Simulation summary

GaIn<sub>2</sub>Zr in No. 139 by WC → density of states within about 0.2 eV of the Fermi energy 0.303 states/eV per atom, average Fermi velocity 7.226 10⁵ m/s
TaHf<sub>2</sub>Se<sub>4</sub>Te<sub>2</sub> in No. 156 by r2SCAN+D3(BJ) → density of states within about 0.2 eV of the Fermi energy 0.348 states/eV per atom
SnZnCa in No. 194 by DFT-LDA → density of states within about 0.2 eV of the Fermi energy 0.215 states/eV per atom
AlWO<sub>4</sub> in No. 65, uniaxial strain ∥ [001]: -4.5%, transverse dimensions constant by DFT (r2SCAN) → density of states within about 0.2 eV of the Fermi energy 0.145 states/eV per atom, strain energy 33.55 meV per atom, applied uniaxial stress (σ > 0 for tension) -25.40 GPa
ordered Mg<sub>0.5</sub>Zn<sub>0.5</sub>Y in No. 225 by HISS → density of states within about 0.2 eV of the Fermi energy 0.726 states/eV per atom, average Fermi velocity 3.699 10⁵ m/s, modulus of rigidity (Hill average) 31.13 GPa, Young's modulus E in the Hill approximation 77.80 GPa, single-crystal elastic constant C11 71.80 GPa, single-crystal elastic constant C12 41.86 GPa
PtCo<sub>4</sub>Sc<sub>5</sub> in No. 123 by PBEsol+SOC → density of states within about 0.2 eV of the Fermi energy 0.487 states/eV per atom, highest spin moment of any atom 0.675 μB, largest magnitude of the atomic orbital moment μ<sub>L</sub> 0.035 μB
CrZr<sub>4</sub> in No. 166 by vdW-DF3-opt1 → density of states within about 0.2 eV of the Fermi energy 1.104 states/eV per atom
Au3In in Pmmn by HSE12s → density of states within about 0.2 eV of the Fermi energy 0.264 states/eV per atom